Compound  Method  Remark  Result
CdSe0.4375S0.5625/Zn0.9375Cd0.0625S0.3125Te0.6875 interface, (001) orientation, at the in-plane lattice constant of InP  HSE06 with spin–orbit coupling  -  electron barrier from the first layer into the second 0.907 eV; hole barrier from the first layer into the second -0.908 eV; calculated first layer's gap 1.697 eV; calculated second layer's gap 1.696 eV
aluminum arsenide/AlP0.125As0.875 interface, (110) orientation, at the in-plane lattice constant of AlP0.125As0.875  HSE06 with spin–orbit coupling  -  electron barrier from the first layer into the second -0.029 eV; hole barrier from the first layer into the second 0.074 eV; calculated first layer's gap 1.947 eV; calculated second layer's gap 1.991 eV
lead titanate/K0.5Ag0.5Ta0.5Sb0.5O3 interface, (001) orientation, at the in-plane lattice constant of GdScO3  a dielectric-dependent hybrid with spin–orbit coupling  this method failed a lab check: barrier for electrons  electron barrier from the first layer into the second 1.159 eV
Zn0.5Cd0.5S0.375Se0.625/Al0.875Ga0.125As0.25Sb0.75 interface, (110) orientation, at the in-plane lattice constant of InP  HSE06 with spin–orbit coupling  this method failed a lab check: barrier for electrons  electron barrier from the first layer into the second 0.706 eV
ZnSe0.8125S0.1875/magnesium sulfide interface, (001) orientation, at the in-plane lattice constant of GaAs  HSE06 with spin–orbit coupling  -  electron barrier from the first layer into the second 0.563 eV; hole barrier from the first layer into the second 1.573 eV; calculated first layer's gap 2.399 eV; calculated second layer's gap 4.534 eV
AlP0.25As0.75/In0.375Al0.1875Ga0.4375As0.5P0.5 interface, (001) orientation, at the in-plane lattice constant of GaAs  HSE06 with spin–orbit coupling  -  electron barrier from the first layer into the second 0.165 eV; hole barrier from the first layer into the second -0.390 eV; calculated first layer's gap 1.941 eV; calculated second layer's gap 1.715 eV
Sn0.03125Ge0.96875/ZnTe0.25Se0.75 interface, (110) orientation, at the in-plane lattice constant of GaAs  HSE06 with spin–orbit coupling  this method failed a lab check: barrier for electrons  electron barrier from the first layer into the second 0.218 eV
In0.5625Ga0.4375As0.125P0.875/Ga0.4375Al0.5625As interface, (001) orientation, at the in-plane lattice constant of GaAs  HSE06 with spin–orbit coupling  -  electron barrier from the first layer into the second 0.312 eV; hole barrier from the first layer into the second -0.030 eV; calculated first layer's gap 1.674 eV; calculated second layer's gap 1.956 eV